Computed values

| compound | case | theory | remark | result |
|---|---|---|---|---|
| bare TiN(100) slab | reaction [C4H9S]* + WF6 → F* + [C4H9S]WF5 at a full inhibitor layer of butanethiol (bound by BuSH → C4H9S* + ½ H2; 5.6 per nm²), in-plane cell area 1.78 nm², pressure of the gas 10 Pa | transition-state theory on optB88-vdW//r2SCAN+rVV10 | not checked against measurements; from a constrained structure, not a true saddle; in the adsorbed product the ligand only bridges to the surface; other bonds change too; the constraint may raise the top; the reference layer relaxed to a lower form; the top may be a constrained point on the way into the layer; with estimated vibrations | log10(k_rev/s⁻¹) at 400 °C 8.4 |
| bare Ru(0001) | reaction Ru(cymene)(chd) → Ru(cymene)* + chd* (Ru(cymene)(chd) = (1,3-cyclohexadiene)(p-cymene)ruthenium), 1.01 nm² cell, gas at 10 Pa | transition-state theory on optB88-vdW//r2SCAN+rVV10 | r2SCAN+rVV10 missed its lab check on sticking probabilities; a higher saddle may lie on the way; crowded by its periodic images | log10(k_rev/s⁻¹) at 250 °C -1.9; log10 of the reaction probability at 250 °C 0.0 |
| bare W(110) | reaction MoOCl4 → MoOCl3* + Cl* at a full inhibitor layer of butylphosphonic acid (bound by BuPO3H2 → PC4H10O3* + ½ H2; 5.4 per nm²), less one molecule per cell,, 1.48 nm² cell, gas at 10 Pa | transition-state theory on r2SCAN+rVV10 | not checked against measurements; a product has no bond to the surface, and might desorb; each molecule is taken to wait as the bound ion; the inhibitors move aside, over an unknown barrier; the reference layer relaxed to a lower form; with estimated vibrations | log10(k_rev/s⁻¹) at 400 °C 5.2 |